Calculated properties

According to r2SCAN, cobalt substituting for lithium in ferroelectric LiTaO3 (space group R3c, no. 161) has a d_min(Co–O), q = +5 of 1.81 angstrom, a Co off-site displacement, q = +5 of 0.29 angstrom, a d_min(Co–O), q = +4 of 1.78 angstrom, a Co off-site displacement, q = +4 of 0.29 angstrom, a d_min(Co–O), q = +3 of 1.86 angstrom and a Co off-site displacement, q = +3 of 0.30 angstrom.